Simulation summary

At the r2SCAN+rVV10 level, a (001)-oriented ferroelectric KNbO3 film (P4mm) sandwiched between short-circuited nickel-terminated NiAl(001) electrodes (17 cation planes thick, ending in NbO2, CsCl-type NiAl strained to fit the film, abrupt single-domain model, planes counted from the interface that the polarization points away from) (remark: not checked against measurements) shows a N(E_F) in cation plane 13 of 0.32 per eV per cation, a N(E_F) in cation plane 14 of 0.0048 per eV per cation, a N(E_F) in cation plane 15 of 0.44 per eV per cation, a N(E_F) in cation plane 16 of 0.0085 per eV per cation and a N(E_F) in cation plane 17 of 0.58 per eV per cation.
According to r2SCAN+rVV10, tetragonal-phase (P4mm) BaTiO3(001) with RuO2-terminated SrRuO3(001) top and bottom contacts shorted together (17 cation planes thick, ending in BaO, cubic perovskite SrRuO3 strained to fit the film, abrupt single-domain model, planes counted from the interface that the polarization points away from) (remark: not checked against measurements) has a N(E_F) in cation plane 13 of 2.1e-05 per eV per cation, a N(E_F) in cation plane 14 of 0.0031 per eV per cation, a N(E_F) in cation plane 15 of 0.00087 per eV per cation, a N(E_F) in cation plane 16 of 0.050 per eV per cation and a N(E_F) in cation plane 17 of 0.025 per eV per cation.
At the r2SCAN+rVV10 level, a shorted BaTiO3-based FeCAP (P4mm phase, (001) orientation) with Rh(001) electrodes (17 cation planes thick, ending in TiO2, fcc Rh strained to fit the film, abrupt single-domain model, planes counted from the interface that the polarization points away from) (remark: not checked against measurements) shows a N(E_F) in cation plane 13 of 0.13 per eV per cation, a N(E_F) in cation plane 14 of 0.0022 per eV per cation, a N(E_F) in cation plane 15 of 0.20 per eV per cation, a N(E_F) in cation plane 16 of 0.0093 per eV per cation and a N(E_F) in cation plane 17 of 0.14 per eV per cation.
At the r2SCAN+rVV10 level, a (001)-oriented ferroelectric KNbO3 film (P4mm) sandwiched between short-circuited iridium-terminated IrAl(001) electrodes (17 cation planes thick, ending in NbO2, CsCl-type IrAl strained to fit the film, abrupt single-domain model, planes counted from the interface that the polarization points away from) (remark: not checked against measurements; the electrode is strained by up to 6.1%) shows a N(E_F) in cation plane 13 of 0.27 per eV per cation, a N(E_F) in cation plane 14 of 0.0044 per eV per cation, a N(E_F) in cation plane 15 of 0.33 per eV per cation, a N(E_F) in cation plane 16 of 0.0057 per eV per cation and a N(E_F) in cation plane 17 of 0.33 per eV per cation.
According to r2SCAN+rVV10, a shorted capacitor of tetragonal (P4mm) PbTiO3 (001) between Pt(001) electrodes (21 cation planes thick, ending in TiO2, fcc Pt strained to fit the film, abrupt single-domain model, planes counted from the interface that the polarization points away from) (remark: not checked against measurements) has a N(E_F) in cation plane 13 of 2.4e-06 per eV per cation, a N(E_F) in cation plane 14 of 7.5e-07 per eV per cation, a N(E_F) in cation plane 15 of 4.5e-05 per eV per cation, a N(E_F) in cation plane 16 of 1.3e-05 per eV per cation, a N(E_F) in cation plane 17 of 0.00086 per eV per cation and a N(E_F) in cation plane 18 of 0.00073 per eV per cation.
At the r2SCAN+rVV10 level, a shorted capacitor of tetragonal (P4mm) BaTiO3 (001) between Ag(001) electrodes (17 cation planes thick, ending in TiO2, fcc Ag strained to fit the film, abrupt single-domain model, planes counted from the interface that the polarization points away from) (remark: not checked against measurements) shows a N(E_F) in cation plane 13 of 1.1 per eV per cation, a N(E_F) in cation plane 14 of 0.012 per eV per cation, a N(E_F) in cation plane 15 of 0.75 per eV per cation, a N(E_F) in cation plane 16 of 0.0076 per eV per cation and a N(E_F) in cation plane 17 of 0.24 per eV per cation.
At the r2SCAN+rVV10 level, tetragonal-phase (P4mm) PbTiO3(001) with SrO-terminated SrRuO3(001) top and bottom contacts shorted together (17 cation planes thick, ending in TiO2, at -1% biaxial strain, cubic perovskite SrRuO3 strained to fit the film, abrupt single-domain model, planes counted from the interface that the polarization points away from) (remark: not checked against measurements) shows a N(E_F) in cation plane 13 of 0.00011 per eV per cation, a N(E_F) in cation plane 14 of 0.00021 per eV per cation, a N(E_F) in cation plane 15 of 0.026 per eV per cation, a N(E_F) in cation plane 16 of 0.0019 per eV per cation and a N(E_F) in cation plane 17 of 0.077 per eV per cation.
At the r2SCAN+rVV10 level, a shorted capacitor of tetragonal (P4mm) BaTiO3 (001) between Cr(001) electrodes (17 cation planes thick, ending in TiO2, bcc Cr strained to fit the film, abrupt single-domain model, planes counted from the interface that the polarization points away from) (remark: not checked against measurements) shows a N(E_F) in cation plane 13 of 0.015 per eV per cation, a N(E_F) in cation plane 14 of 0.00076 per eV per cation, a N(E_F) in cation plane 15 of 0.083 per eV per cation, a N(E_F) in cation plane 16 of 0.0090 per eV per cation and a N(E_F) in cation plane 17 of 0.48 per eV per cation.
At the r2SCAN+rVV10 level, a hexagonal wurtzite AlN(0001) slab between the Ti-terminated (111) surfaces of two TiN electrodes shorted together (16 cation planes thick, rock-salt TiN strained to fit the film, abrupt single-domain model, planes counted from the interface that the polarization points away from) (remark: not checked against measurements) shows a N(E_F) in cation plane 13 of 2.5e-05 per eV per cation, a N(E_F) in cation plane 14 of 0.00015 per eV per cation, a N(E_F) in cation plane 15 of 0.0014 per eV per cation and a N(E_F) in cation plane 16 of 0.0037 per eV per cation.
According to r2SCAN+rVV10, tetragonal-phase (P4mm) BaTiO3(001) with NiO2-terminated LaNiO3(001) top and bottom contacts shorted together (17 cation planes thick, ending in BaO, cubic perovskite LaNiO3 strained to fit the film, abrupt single-domain model, planes counted from the interface that the polarization points away from) (remark: not checked against measurements) has a N(E_F) in cation plane 13 of 2.2e-05 per eV per cation, a N(E_F) in cation plane 14 of 0.0031 per eV per cation, a N(E_F) in cation plane 15 of 0.00024 per eV per cation, a N(E_F) in cation plane 16 of 0.031 per eV per cation and a N(E_F) in cation plane 17 of 0.0025 per eV per cation.
According to r2SCAN+rVV10, a short-circuited capacitor of tetragonal P4mm KNbO3(001) with TiN(001) electrodes (17 cation planes thick, ending in NbO2, rock-salt TiN strained to fit the film, abrupt single-domain model, planes counted from the interface that the polarization points away from) (remark: not checked against measurements; the electrode is strained by up to 6.0%) has a N(E_F) in cation plane 13 of 0.51 per eV per cation, a N(E_F) in cation plane 14 of 0.0077 per eV per cation, a N(E_F) in cation plane 15 of 0.59 per eV per cation, a N(E_F) in cation plane 16 of 0.0078 per eV per cation and a N(E_F) in cation plane 17 of 0.52 per eV per cation.
At the r2SCAN+rVV10 level, (0001)-oriented wurtzite Al0.67Sc0.33N between shorted (111)-oriented aluminum electrodes (16 cation planes thick, ordered alloy with zigzag chains of the rarer cation, fcc Al strained to fit the film, abrupt single-domain model, planes counted from the interface that the polarization points away from) (remark: not checked against measurements; an electrode reconstructed) shows a N(E_F) in cation plane 13 of 0.00019 per eV per cation, a N(E_F) in cation plane 14 of 0.0012 per eV per cation, a N(E_F) in cation plane 15 of 0.0083 per eV per cation and a N(E_F) in cation plane 16 of 0.068 per eV per cation.
According to r2SCAN+rVV10, a shorted capacitor of tetragonal (P4mm) PbTiO3 (001) between Cu(001) electrodes (17 cation planes thick, ending in PbO, fcc Cu strained to fit the film, abrupt single-domain model, planes counted from the interface that the polarization points away from) (remark: not checked against measurements; the electrode is strained by up to 8.7%) has a N(E_F) in cation plane 13 of 0.00014 per eV per cation, a N(E_F) in cation plane 14 of 0.0022 per eV per cation, a N(E_F) in cation plane 15 of 0.0075 per eV per cation, a N(E_F) in cation plane 16 of 0.043 per eV per cation and a N(E_F) in cation plane 17 of 0.27 per eV per cation.
At the r2SCAN+rVV10 level, tetragonal-phase (P4mm) PbZr0.5Ti0.5O3(001) with NiO2-terminated LaNiO3(001) top and bottom contacts shorted together (17 cation planes thick, ending in PbO, ordered alloy, cubic perovskite LaNiO3 strained to fit the film, abrupt single-domain model, planes counted from the interface that the polarization points away from) (remark: not checked against measurements; the electrode is strained by up to 5.1%) shows a N(E_F) in cation plane 13 of 1.6e-05 per eV per cation, a N(E_F) in cation plane 14 of 0.00096 per eV per cation, a N(E_F) in cation plane 15 of 0.00017 per eV per cation, a N(E_F) in cation plane 16 of 0.020 per eV per cation and a N(E_F) in cation plane 17 of 0.0039 per eV per cation.
At the r2SCAN+rVV10 level, a shorted BaTiO3-based FeCAP (P4mm phase, (001) orientation) with Pt(001) electrodes (17 cation planes thick, ending in TiO2, at -2% biaxial strain, fcc Pt strained to fit the film, abrupt single-domain model, planes counted from the interface that the polarization points away from) (remark: not checked against measurements) shows a N(E_F) in cation plane 13 of 0.041 per eV per cation, a N(E_F) in cation plane 14 of 0.0013 per eV per cation, a N(E_F) in cation plane 15 of 0.18 per eV per cation, a N(E_F) in cation plane 16 of 0.016 per eV per cation and a N(E_F) in cation plane 17 of 0.15 per eV per cation.
At the r2SCAN+rVV10 level, a shorted capacitor of tetragonal (P4mm) PbZr0.5Ti0.5O3 (001) between Cu(001) electrodes (17 cation planes thick, ending in PbO, ordered alloy, fcc Cu strained to fit the film, single domain, planes counted from the interface that the polarization points away from) (remark: not checked against measurements; an interface reacted) shows a N(E_F) in cation plane 13 of 0.00012 per eV per cation, a N(E_F) in cation plane 14 of 0.00073 per eV per cation, a N(E_F) in cation plane 15 of 0.0043 per eV per cation, a N(E_F) in cation plane 16 of 0.020 per eV per cation and a N(E_F) in cation plane 17 of 0.17 per eV per cation.
At the r2SCAN+rVV10 level, tetragonal-phase (P4mm) PbZr0.5Ti0.5O3(001) with SrO-terminated SrMoO3(001) top and bottom contacts shorted together (17 cation planes thick, ending in (Zr,Ti)O2, ordered alloy, cubic perovskite SrMoO3 strained to fit the film, abrupt single-domain model, planes counted from the interface that the polarization points away from) (remark: not checked against measurements) shows a N(E_F) in cation plane 13 of 0.11 per eV per cation, a N(E_F) in cation plane 14 of 0.016 per eV per cation, a N(E_F) in cation plane 15 of 0.49 per eV per cation, a N(E_F) in cation plane 16 of 0.019 per eV per cation and a N(E_F) in cation plane 17 of 0.45 per eV per cation.
According to r2SCAN+rVV10, a shorted capacitor of tetragonal (P4mm) KNbO3 (001) between SrO-ended SrRuO3(001) electrodes (17 cation planes thick, ending in NbO2, cubic perovskite SrRuO3 strained to fit the film, abrupt single-domain model, planes counted from the interface that the polarization points away from) (remark: not checked against measurements) has a N(E_F) in cation plane 13 of 0.36 per eV per cation, a N(E_F) in cation plane 14 of 0.0062 per eV per cation, a N(E_F) in cation plane 15 of 0.45 per eV per cation, a N(E_F) in cation plane 16 of 0.0075 per eV per cation and a N(E_F) in cation plane 17 of 0.51 per eV per cation.
According to r2SCAN+rVV10, a shorted BaTiO3-based FeCAP (P4mm phase, (001) orientation) with Pd(001) electrodes (17 cation planes thick, ending in BaO, fcc Pd strained to fit the film, abrupt single-domain model, planes counted from the interface that the polarization points away from) (remark: not checked against measurements) has a N(E_F) in cation plane 13 of 2.7e-06 per eV per cation, a N(E_F) in cation plane 14 of 0.00058 per eV per cation, a N(E_F) in cation plane 15 of 0.00011 per eV per cation, a N(E_F) in cation plane 16 of 0.011 per eV per cation and a N(E_F) in cation plane 17 of 0.012 per eV per cation.
At the r2SCAN+rVV10 level, a hexagonal wurtzite Al0.67Sc0.33N(0001) slab between the Ti-terminated (111) surfaces of two TiN electrodes shorted together (16 cation planes thick, ordered alloy with zigzag chains of the rarer cation, rock-salt TiN strained to fit the film, abrupt single-domain model, planes counted from the interface that the polarization points away from) (remark: not checked against measurements; the electrode is strained by up to 5.6%) shows a N(E_F) in cation plane 13 of 0.00021 per eV per cation, a N(E_F) in cation plane 14 of 0.0011 per eV per cation, a N(E_F) in cation plane 15 of 0.0073 per eV per cation and a N(E_F) in cation plane 16 of 0.025 per eV per cation.
According to r2SCAN+rVV10, a (001)-oriented ferroelectric PbTiO3 film (P4mm) sandwiched between short-circuited cobalt-terminated CoAl(001) electrodes (17 cation planes thick, ending in TiO2, CsCl-type CoAl strained to fit the film, abrupt single-domain model, planes counted from the interface that the polarization points away from) (remark: not checked against measurements) has a N(E_F) in cation plane 13 of 0.054 per eV per cation, a N(E_F) in cation plane 14 of 0.0025 per eV per cation, a N(E_F) in cation plane 15 of 0.29 per eV per cation, a N(E_F) in cation plane 16 of 0.0068 per eV per cation and a N(E_F) in cation plane 17 of 0.20 per eV per cation.
At the r2SCAN+rVV10 level, a shorted capacitor of tetragonal (P4mm) BaTiO3 (001) between TiN(001) electrodes (17 cation planes thick, ending in TiO2, rock-salt TiN strained to fit the film, abrupt single-domain model, planes counted from the interface that the polarization points away from) (remark: not checked against measurements; the electrode is strained by up to 6.1%) shows a N(E_F) in cation plane 13 of 0.46 per eV per cation, a N(E_F) in cation plane 14 of 0.0063 per eV per cation, a N(E_F) in cation plane 15 of 0.49 per eV per cation, a N(E_F) in cation plane 16 of 0.0048 per eV per cation and a N(E_F) in cation plane 17 of 0.18 per eV per cation.
At the r2SCAN+rVV10 level, a shorted BaTiO3-based FeCAP (P4mm phase, (001) orientation) with Au(001) electrodes (17 cation planes thick, ending in BaO, fcc Au strained to fit the film, abrupt single-domain model, planes counted from the interface that the polarization points away from) (remark: not checked against measurements) shows a N(E_F) in cation plane 13 of 1.9e-06 per eV per cation, a N(E_F) in cation plane 14 of 0.00024 per eV per cation, a N(E_F) in cation plane 15 of 0.00012 per eV per cation, a N(E_F) in cation plane 16 of 0.0028 per eV per cation and a N(E_F) in cation plane 17 of 0.016 per eV per cation.
At the r2SCAN+rVV10 level, a short-circuited capacitor of tetragonal P4mm KNbO3(001) with VN(001) electrodes (17 cation planes thick, ending in KO, rock-salt VN strained to fit the film, abrupt single-domain model, polarity named as it started, planes counted from the interface that the polarization points away from) (remark: not checked against measurements; the film lost most of its polarization as it relaxed) shows a N(E_F) in cation plane 13 of 0.0091 per eV per cation, a N(E_F) in cation plane 14 of 0.63 per eV per cation, a N(E_F) in cation plane 15 of 0.0049 per eV per cation, a N(E_F) in cation plane 16 of 0.31 per eV per cation and a N(E_F) in cation plane 17 of 0.026 per eV per cation.